Si3Ge (P-4m2) with B on 3.12% of the Ge sites (3.8×10²⁰ cm⁻³), ordered alloy, periodic array of neutral dopants, at the undoped r2SCAN lattice, no spin-orbit coupling | LAK on r2SCAN geometries (remark: not checked against measurements) | v_doped/v_undoped (band velocity at the Fermi surface, supercell folding corrected): 0.99 | unfolded spectral weight at the Fermi level: 99 % | B-derived fraction of the band at the Fermi level EF: 1.1 % | site-projected band weight at the Fermi surface (replaced atom, before doping): 1.1 %